DFT results

- monoclinic HfO₂ in No. 14, Si_{Hf}–Al_{Hf} center, charge 0, spin 1/2, about C1 symmetry, nucleus: O with 1 O at 2.13 Å and 3 Hf at 2.14 to 2.20 Å, with the most spin: PBEsol on HSE06 geometries (remark: a lower, rearranged state exists) isotropic ¹⁷O hyperfine coupling a -54.4 MHz, axial ¹⁷O hyperfine coupling b (A∥ = a + 2b) -77.5 MHz, quadrupole coupling eQVzz/h of ¹⁷O -6.33 MHz, net spin on the atom (in its Voronoi cell) 0.489 electrons
- reaction Al(CH3)2Cl* → Al(CH3)2* + Cl* on Al-terminated γ-TiAl(110) precovered with 6.6 I per nm², 1.37 nm² surface supercell: harmonic transition-state theory on rev-vdW-DF2 (remark: this method missed its lab check on clean surfaces' barriers; the surface itself rearranges; the layer rearranges into a higher form than its reference, and a lower one may exist; an adsorbed state may be short-lived; may include a further rebuilding of the surface; may be too fast, as any rise to the separated fragments isn't counted) log10 of the forward rate constant in s⁻¹ (200 °C) 4.7, log10 of the forward rate constant in s⁻¹ (300 °C) 6.0, log10 of the forward rate constant in s⁻¹ (400 °C) 6.9